| Compound | Space group | System | Functional | Remark | Result |
|---|---|---|---|---|---|
| Gd4Ga2O9 | P21/c | at 600 K | r2SCAN meta-GGA | - | frequency below which heat is carried (50%) 34 cm-1; frequency below which heat is carried (90%) 103 cm-1 |
| monoclinic ordered ZnSnSb0.5As1.5 | C2, No. 5 | electrons | r²SCAN+SOC | The undoped crystal's own electrons and holes change the coefficient by 10 μV/K or more up to 10¹⁸ per cm³ at 600 K and up to 10¹⁹ at 900 K, and the second set's often at heavier doping and lower temperature too. Those values hang on the gap, and on giving electrons and holes the same relaxation time. r2SCAN usually makes a gap too narrow. HSE06 gives these bands a gap of 0.46 eV | Seebeck coefficient at 600 K (doping 1e+18 per cm³) -126 μV/K; Seebeck coefficient at 600 K (doping 1e+19 per cm³) -126 μV/K; Seebeck coefficient at 600 K (doping 1e+20 per cm³) -104 μV/K |